Computed values

formula  symmetry  method  net magnetic moment [μB/atom]
CeTiGe  P4/nmm  DFT (PBE)  0.2
Lu$_2$MnCrO$_7$  No. 74  r²SCAN+U  0.5
Na4TaO4Cl  C2/m  DFT (PBE)  0.0
KF3  R-3m  HSE06 hybrid DFT  0.0
MnBiAs$_2$  No. 227  r2SCAN meta-GGA  1.0
Ag3PO4  Cm  DFT-LDA  0.0
AcBeGa  No. 194  r2SCAN meta-GGA  0.1
AgAlF$_5$  No. 15  r2SCAN meta-GGA  0.0
MnPtBi  No. 216  r²SCAN+rVV10  1.4
Ta2WNiSe  P4/nmm  r²SCAN+rVV10  0.0
Cs$_2$MnVF$_6$  No. 123  r²SCAN+U  0.0
MnPdAs  No. 216  DFT (PBE)  1.4
K$_4$LaPtSi$_3$  No. 59  r2SCAN meta-GGA  0.0
Sr$_2$CrGeO$_6$  No. 123  r²SCAN+U  0.0
ReCN  No. 186  r2SCAN meta-GGA  0.0
BaSn3S4  R3m  r²SCAN+rVV10  0.0